With r²SCAN+rVV10 shifted to the HSE06 gap, we obtain for orthorhombic CsAuTe (Pmma) a computed onset above band gap of 0.51 eV, an onset of direct absorption at 10 per μm of 2.67 eV, a direct absorption at 589 nm of 0.076 per μm and an efficiency of an ideal solar cell 0.5 μm thick by direct absorption of 13.2 %.
With r2SCAN meta-GGA, we obtain for orthorhombic ScZn$_3$ (Pnma) a width of hyperbolic range of 0.00 eV and a mean interband ε2 from 800 to 2500 nm of 37.
Calculations on LaRh5P3 (Cmcm) with r2SCAN meta-GGA yield a nearest neighbours (Rh–P) of 2.20 Å and a nearest neighbours (La–P) of 3.22 Å.
With r2SCAN meta-GGA, we obtain for orthorhombic MnRuIr$_4$ (Pmmm) a nearest neighbours (Ir–Ir) of 2.66 Å, a nearest neighbours (Mn–Ir) of 2.68 Å and a nearest neighbours (Ru–Ir) of 2.69 Å.
Calculations on orthorhombic CoRuIr (Imm2) with r2SCAN meta-GGA yield an interband ε2 (3 eV) of 21 and an interband ε2 (5 eV) of 6.8.
Calculations on monoclinic Mg$_3$Au$_4$Ga$_2$ (C2/m) with r2SCAN meta-GGA yield a unscreened plasma energy of free electrons of 6.89 eV, a least unscreened plasma energy over polarisations of 6.22 eV, a lowest plasmon of 12.14 eV, a plasmonic quality −ε1/ε2 at 633 nm of 1.1, a sunlight absorbed by an opaque piece of 24 % and a daylight through a 10 nm film of 28 %.
Calculations on AgTaMoO6 (P-31c) with r2SCAN meta-GGA yield an energy above hull of 95 meV/atom, a cohesive energy of 5.81 eV/atom, a density of 6.83 g/cm³ and a formation energy with spin-orbit coupling of -2.086 eV/atom.
Calculations on orthorhombic Sr$_7$TiN$_6$ (Pbcn) with r2SCAN meta-GGA yield an electron density of states mass of 0.60 m_e, an effective density of conduction states at 300 K of 1.2e+19 per cm³, a distance to the next conduction band of 0.28 eV, a hole mass of 9.8 m_e, a hole density of states mass of 13 m_e and an effective density of valence states at 300 K of 1.1e+21 per cm³.